Task: estimate the r²SCAN result for the (10-10) surface of La2Pd4InAl (P-3m1) (3.9 Å film).
Answer: average nearest-neighbor distance ⟨d_NN⟩ 2.660 Å, extent of the slab's atomic coordinates along the surface normal 2.607 Å and smallest interatomic separation 2.650 Å

Task: estimate the r²SCAN+rVV10 result for a 2D form of monoclinic SrPb2O2Cl2 (C2/m) (2L).
Answer: average nearest-neighbor distance ⟨d_NN⟩ 2.452 Å, height difference Δz between the highest and lowest atoms 10.34 Å and average spacing between neighboring layers 6.417 Å

Q: What does r²SCAN give for the hexagonal ThIrAl (10-10) surface (P-62m) (d_slab = 6.2 Å)?
A: The average nearest-neighbor distance ⟨d_NN⟩ is 2.694 Å, the extent of the slab's atomic coordinates along the surface normal is 4.904 Å and the smallest interatomic separation is 2.567 Å.

Q: What does r²SCAN give for the hexagonal Mn6Ge2P (10-10) surface (P-62m) (d_slab = 21.9 Å)?
A: The average nearest-neighbor distance ⟨d_NN⟩ is 2.412 Å, the extent of the slab's atomic coordinates along the surface normal is 20.66 Å and the smallest interatomic separation is 2.294 Å.

Task: estimate the r²SCAN result for the tetragonal Mn2ZrGe2 (100) surface (I4/mmm) (d_slab = 7.5 Å).
Answer: average nearest-neighbor distance ⟨d_NN⟩ 2.549 Å, extent of the slab's atomic coordinates along the surface normal 6.348 Å and smallest interatomic separation 2.426 Å

Task: estimate the r²SCAN result for the monoclinic CaMgAuIn (110) surface (C2/m) (d_slab = 8.2 Å).
Answer: average nearest-neighbor distance ⟨d_NN⟩ 2.777 Å, extent of the slab's atomic coordinates along the surface normal 6.915 Å and smallest interatomic separation 2.624 Å

Q: What does r²SCAN give for the tetragonal RuPt4Pd3 (100) surface (I4/mmm) (d_slab = 3.9 Å)?
A: The average nearest-neighbor distance ⟨d_NN⟩ is 2.647 Å, the extent of the slab's atomic coordinates along the surface normal is 2.780 Å and the smallest interatomic separation is 2.575 Å.

Task: estimate the r²SCAN result for the (110) surface of Sc4PdAg3 (P4/mmm) (9.4 Å film).
Answer: average nearest-neighbor distance ⟨d_NN⟩ 2.806 Å, extent of the slab's atomic coordinates along the surface normal 7.301 Å and smallest interatomic separation 2.666 Å

Task: estimate the r²SCAN result for the tetragonal Mn2NiAl3 (101) surface (P4/mmm) (d_slab = 8.0 Å).
Answer: average nearest-neighbor distance ⟨d_NN⟩ 2.538 Å, extent of the slab's atomic coordinates along the surface normal 7.158 Å and smallest interatomic separation 2.425 Å

Q: What does r²SCAN give for the rhombohedral PtAuAg2 (11-20) surface (R-3m) (d_slab = 7.0 Å)?
A: The average nearest-neighbor distance ⟨d_NN⟩ is 2.748 Å, the extent of the slab's atomic coordinates along the surface normal is 5.733 Å and the smallest interatomic separation is 2.556 Å.

Task: estimate the r²SCAN result for the trigonal Sr2Ca4La (11-20) surface (P3m1) (d_slab = 7.8 Å).
Answer: average nearest-neighbor distance ⟨d_NN⟩ 3.773 Å, extent of the slab's atomic coordinates along the surface normal 6.715 Å and smallest interatomic separation 3.166 Å

Q: What does GGA-PBEsol give for a (001) slab of Ta4NbC5 (approximately 9 Å thick, with Hf on the outermost Ta sites)?
A: The average nearest-neighbor distance ⟨d_NN⟩ is 2.180 Å, the height difference Δz between the highest and lowest atoms is 6.843 Å and the substituent–host nearest-neighbor distance in the film is 2.181 Å.

Q: What does r²SCAN give for the orthorhombic TiV6Mo5 (010) surface (Cmmm) (d_slab = 19.4 Å)?
A: The average nearest-neighbor distance ⟨d_NN⟩ is 2.596 Å, the extent of the slab's atomic coordinates along the surface normal is 17.30 Å and the smallest interatomic separation is 2.529 Å.

Task: estimate the HSE06 result for the (100) surface of Na2HgSnSe4 (I-4) (13.5 Å film).
Answer: average nearest-neighbor distance ⟨d_NN⟩ 2.619 Å, extent of the slab's atomic coordinates along the surface normal 13.06 Å and smallest interatomic separation 2.477 Å

Task: estimate the r²SCAN result for the rhombohedral VPd2Au (11-20) surface (R3m) (d_slab = 8.3 Å).
Answer: average nearest-neighbor distance ⟨d_NN⟩ 2.542 Å, extent of the slab's atomic coordinates along the surface normal 6.997 Å and smallest interatomic separation 2.278 Å

Task: estimate the GGA-PBEsol result for the scheelite-type dysprosium orthovanadate (001) surface (d_slab = 5.6 Å).
Answer: average nearest-neighbor distance ⟨d_NN⟩ 1.797 Å, extent of the slab's atomic coordinates along the surface normal 4.553 Å and smallest interatomic separation 1.681 Å